Calculated properties

compound, space group, system, measured, theory, result
rock-salt ZnTe, Fm-3m, -, "ZnTe (cubic, F-43m): band gap 2.25 eV (300 K)", WC, calculated energy band gap 0.00 eV
CdI2, -, sheet, -, PBE, electron affinity 3.92 eV